CaLa2Co4Ga2 (space group C2/m); r2SCAN; quadrupole coupling size (La): 70.2 MHz; highest NQR line (La): 14.0 MHz; field gradient Vzz (Ga): 9.21 ×10²¹ V/m²; field gradient's asymmetry (Ga): 0.32; quadrupole coupling size (Ga): 38.1 MHz; highest NQR line (Ga): 19.4 MHz
tetragonal Dy1 Ge2 Ni2 (space group I4/mmm); r2SCAN; quadrupole coupling size (Ge): 36.2 MHz; highest NQR line (Ge): 6.03 MHz
monoclinic Ca2 O6 Re1 Ti1 (space group P21/m); r2SCAN+U; quadrupole coupling size (Re): 177 MHz; highest NQR line (Re): 52.7 MHz
NaTl2AsI6 (space group R3); r2SCAN+rVV10; quadrupole coupling size (As): 3.79 MHz; highest NQR line (As): 1.90 MHz
La2CuScTe5 (space group Cmc21); r2SCAN+rVV10; quadrupole coupling size (Sc): 8.11 MHz; highest NQR line (Sc): 1.72 MHz
tetragonal Nb1 Zr1 (space group P4/nmm); r2SCAN; quadrupole coupling size (Nb): 41.1 MHz; highest NQR line (Nb): 6.85 MHz
trigonal Cl6 Ge1 Rb1 Sc1 (space group P312); r2SCAN+rVV10; quadrupole coupling size (Sc): 0.853 MHz; highest NQR line (Sc): 0.183 MHz; field gradient Vzz (Ge): 0.25 ×10²¹ V/m²; field gradient's asymmetry (Ge): 0.00; quadrupole coupling size (Ge): 1.17 MHz; highest NQR line (Ge): 0.196 MHz
V(BF4)2 (space group C2/c); r2SCAN+U; quadrupole coupling size (B): 0.755 MHz; highest NQR line (B): 0.382 MHz
RbZnMoF6 (space group Imma); r2SCAN+U; quadrupole coupling size (Zn): 13.7 MHz; highest NQR line (Zn): 4.09 MHz; field gradient Vzz (Mo): 4.84 ×10²¹ V/m²; field gradient's asymmetry (Mo): 0.96; quadrupole coupling size (Mo): 2.58 MHz; highest NQR line (Mo): 0.686 MHz
rhombohedral Ba8 Bi3 Br4 Sb1 (space group R-3m); r2SCAN+rVV10; quadrupole coupling size (Sb): 81.9 MHz; highest NQR line (Sb): 24.6 MHz
hexagonal Be2 Hf1 (space group P6/mmm); r2SCAN; quadrupole coupling size (Be): 0.550 MHz; highest NQR line (Be): 0.275 MHz
orthorhombic C4H6BF4LiO2 (space group P212121); r2SCAN+rVV10; quadrupole coupling size (B): 0.425 MHz; highest NQR line (B): 0.213 MHz
triclinic Co3 La2 O9 Sr1 (space group P-1); r2SCAN+U; quadrupole coupling size (La): 6.55 MHz; highest NQR line (La): 1.39 MHz
monoclinic Cr1 Si4 Ta1 (space group C2/m); r2SCAN; quadrupole coupling size (Cr): 8.16 MHz; highest NQR line (Cr): 4.39 MHz
tetragonal As2 Sb1 Zr5 (space group I4/mcm); r2SCAN; quadrupole coupling size (As): 46.0 MHz; highest NQR line (As): 24.0 MHz
hexagonal Ba2 Bi2 Mn2 O1 (space group P63/mmc); r2SCAN+rVV10; quadrupole coupling size (Bi): 193 MHz; highest NQR line (Bi): 32.1 MHz; field gradient Vzz (O): 3.84 ×10²¹ V/m²; field gradient's asymmetry (O): 0.03; quadrupole coupling size (O): 2.38 MHz; highest NQR line (O): 0.713 MHz